DFT results

amorphous InGaZnO4 (cooled at 270 K/ps), Zn atom (bonded to 4 O at 1.88 to 2.11 Å), defect-free, quenched sample 7 by r2SCAN with semicore states (remark: such values missed their lab check; a learned potential made the glass) → quadrupole coupling C_Q of ⁶⁷Zn 24.8 MHz